Simulation summary

We ran DFT (r2SCAN) on Pt impurity at the Ni site of the NiAl(001)/GaAs(001) heterointerface (0.78×10¹⁴ atoms/cm²) (remark: an idealized interface; this method failed its lab check on Si and Ge) and found that its segregation energy (from the interior of NiAl) is -0.15 eV and its shift of the electron barrier (doped less clean) is -0.02 eV.
When R-3c CaCO3(21-34) on P-1 In4Sn3O12(100) is calculated with r2SCAN+rVV10, the work of separation is 1.48 J/m², the shortest distance across is 2.18 Å and the interface dipole is -0.09 eV.
We ran r2SCAN+rVV10 on a ScAl3N4(010)/ML WS2 junction (remark: this method missed its lab check) and found that its static permittivity of the film's bulk crystal along the normal is 9.08 and its electronic permittivity of the film's bulk crystal along the normal is 4.82.
When a Si(110)/GeSe(001) junction is calculated with r2SCAN+rVV10, the work of separation is 1.35 J/m², the shortest distance across is 2.35 Å and the interface dipole is 0.67 eV.